Simulation summary

formula & system & method & remark & result \\
\hline
SiH(NMe2)3 adsorbed on Ge(100)-(2×1), with one H on each dimer atom & associative (non-dissociative) adsorption at 0.78 nm⁻² & r2SCAN+rVV10 & - & d_min(H_ads···Ge_surf), nonbonded 2.96 Å \\
zinc-blende carborundum & zinc interstitial, q = +2, defect density 1×10²⁰ cm⁻³, without phonon-carrier scattering & PBEsol (partly with r2SCAN force constants) + T-matrix and Boltzmann transport & the same calculation in r2SCAN missed its lab check on dopants that give free carriers; the defect's scattering is probably a little low; may not be converged in the phonon mesh & lattice contribution to the thermal conductivity at 200 K 268 W/(m K); lattice contribution to the thermal conductivity at 400 K 148 W/(m K); lattice contribution to the thermal conductivity at 600 K 106 W/(m K) \\
neutral Ni atom interacting with a neutral Kr atom in vacuum & unrestricted formalism, lowest electronic state obtained & scalar-relativistic Hartree-Fock & unlike r2SCAN's & 2M_S at R = 0.4 Å 4; 2M_S at R = 1.5 Å 2; 2M_S at R = 1.6 Å 2; 2M_S at R = 1.8 Å 2; 2M_S at R = 2 Å 2 \\
t-phase HfO2 (space group P42/nmc) with 6.25 cation% Ti & in-plane cell vectors of the polar phase's (001) plane scaled by -1% biaxial strain, own orientation of lowest energy, one special quasi-random Hf30Ti2O64 cell & DFT-LDA & not checked against measurements; the tetragonal cell is distorted, and is tetragonal only on average & smallest pseudocubic lattice constant 4.908 Å; length of the middle pseudocubic axis 5.068 Å; longest pseudocubic axis 5.118 Å \\